Calculated properties

According to r2SCAN+rVV10 with HSE06 band edges, dinickel boride (110) [I4/mcm] deposited on alumina(0001) [R-3c] (remark: this method failed a lab check: a barrier's change between two metals on one substrate) has an electron barrier height of 4.85 eV and a hole barrier height of 3.35 eV. At the r2SCAN+rVV10 with HSE06 band edges level, P63/mmc Mo2GaC(0001) on P-3m1 SrMg2Sb2(0001) (remark: this method failed a lab check: a barrier's change between two metals on one substrate) shows an electron barrier height of 0.0477 eV and a hole barrier height of 1.25 eV. According to r2SCAN+rVV10 with HSE06 band edges, Zr5Ge3(10-10) [P63/mcm] deposited on cadmium telluride (110) [F-43m] (remark: this method failed a lab check: a barrier's change between two metals on one substrate) has an electron barrier height of 0.118 eV and a hole barrier height of 1.17 eV. According to r2SCAN+rVV10 with HSE06 band edges, monolayer PtSe2 on Ir(100) (remark: this method failed a lab check: a barrier's change between two contacts, against spectra) has an electron barrier height of 1.12 eV and a hole barrier height of 0.618 eV. According to r2SCAN+rVV10 with HSE06 band edges, monolayer MoSSe (S side down) on NbN(100) (remark: this method failed a lab check: a barrier's change between two contacts, against spectra) has an electron barrier height of 0.349 eV and a hole barrier height of 1.60 eV. At the r2SCAN+rVV10 with HSE06 band edges level, chromium aluminum carbide (0001) [P63/mmc] deposited on indium monoselenide (0001) [R3m] (remark: this method failed a lab check: a barrier's change between two metals on one substrate) shows an electron barrier height of 0.730 eV and a hole barrier height of 0.394 eV. According to r2SCAN+rVV10 with HSE06 band edges, titanium aluminide (101)/Sr-terminated strontium hafnate (101) (orthorhombic perovskite structure) has an electron barrier height of 1.58 eV. At the r2SCAN+rVV10 with HSE06 band edges level, Rh(111) on GeO2(101) (rutile structure) shows an electron barrier height of 1.09 eV.